DFT results

SrCaCrNbO6 (Pc) by r2SCAN+U shifted to the HSE06 gap -> direct-transition absorption onset at α = 1 × 10⁴ cm⁻¹ 4.15 eV, calculated E$_{onset}$ − E$_g$ 0.20 eV, direct-transition absorption onset at α = 10 × 10⁴ cm⁻¹ 4.50 eV, direct-transition absorption coefficient α(589 nm) 0.00 per μm, maximum theoretical PV efficiency for a 0.5-micrometer-thick absorber (direct absorption only) 0.0 %
CsYBe2F8 (R32) by r2SCAN shifted to the HSE06 gap -> direct-transition absorption onset at α = 1 × 10⁴ cm⁻¹ 9.15 eV, calculated E$_{onset}$ − E$_g$ 0.27 eV, direct-transition absorption onset at α = 10 × 10⁴ cm⁻¹ 10.06 eV, direct-transition absorption coefficient α(589 nm) 0.00 per μm, maximum theoretical PV efficiency for a 0.5-micrometer-thick absorber (direct absorption only) 0.0 %
Be1 Se2 Zn1 (#8) by r2SCAN shifted to the HSE06 gap -> direct-transition absorption onset at α = 1 × 10⁴ cm⁻¹ 3.63 eV, calculated E$_{onset}$ − E$_g$ 0.14 eV, direct-transition absorption onset at α = 10 × 10⁴ cm⁻¹ 4.32 eV, direct-transition absorption coefficient α(589 nm) 0.00 per μm, maximum theoretical PV efficiency for a 0.5-micrometer-thick absorber (direct absorption only) 0.9 %
F3 In1 Mg1 (#12) by r2SCAN+rVV10 shifted to the HSE06 gap -> direct-transition absorption onset at α = 1 × 10⁴ cm⁻¹ 3.23 eV, calculated E$_{onset}$ − E$_g$ 0.34 eV, direct-transition absorption onset at α = 10 × 10⁴ cm⁻¹ 3.25 eV, direct-transition absorption coefficient α(589 nm) 0.00 per μm, maximum theoretical PV efficiency for a 0.5-micrometer-thick absorber (direct absorption only) 2.3 %
Bi1 Cl6 Ir1 (#5) by r2SCAN+rVV10 shifted to the HSE06 gap -> direct-transition absorption onset at α = 1 × 10⁴ cm⁻¹ 3.20 eV, calculated E$_{onset}$ − E$_g$ 0.26 eV, direct-transition absorption onset at α = 10 × 10⁴ cm⁻¹ 4.60 eV, direct-transition absorption coefficient α(589 nm) 0.00 per μm, maximum theoretical PV efficiency for a 0.5-micrometer-thick absorber (direct absorption only) 2.7 %
TlGeCl2F (P21/m) by r2SCAN+rVV10 shifted to the HSE06 gap -> direct-transition absorption onset at α = 1 × 10⁴ cm⁻¹ 4.03 eV, calculated E$_{onset}$ − E$_g$ 0.01 eV, direct-transition absorption onset at α = 10 × 10⁴ cm⁻¹ 4.68 eV, direct-transition absorption coefficient α(589 nm) 0.00 per μm, maximum theoretical PV efficiency for a 0.5-micrometer-thick absorber (direct absorption only) 0.0 %
Cl2 H2 Hg1 S1 (#36) by r2SCAN+rVV10 shifted to the HSE06 gap -> direct-transition absorption onset at α = 1 × 10⁴ cm⁻¹ 3.85 eV, calculated E$_{onset}$ − E$_g$ 0.28 eV, direct-transition absorption onset at α = 10 × 10⁴ cm⁻¹ 4.30 eV, direct-transition absorption coefficient α(589 nm) 0.00 per μm, maximum theoretical PV efficiency for a 0.5-micrometer-thick absorber (direct absorption only) 0.1 %
Co1 O6 Ti1 W1 (#163) by r2SCAN+U shifted to the HSE06 gap -> direct-transition absorption onset at α = 1 × 10⁴ cm⁻¹ 3.67 eV, calculated E$_{onset}$ − E$_g$ 0.07 eV, direct-transition absorption onset at α = 10 × 10⁴ cm⁻¹ 3.84 eV, direct-transition absorption coefficient α(589 nm) 0.00 per μm, maximum theoretical PV efficiency for a 0.5-micrometer-thick absorber (direct absorption only) 0.7 %